Calculated properties

- orthorhombic Al2 C1 Fe1 Mn1 Y1 (space group Pmmm): PET-OMat-S (machine-learned potential) (remark: doubtful: the cell and its end members may not have kept one structure) mixing energy relative to YMn<sub>2</sub>Al<sub>2</sub>C and YFe<sub>2</sub>Al<sub>2</sub>C in the P4/mmm structure 3.142 meV per atom